At the PBEsol level, Ag1 Au1 Ti1 (space group I4mm) shows a cell volume per atom of 16.4 A^3/atom.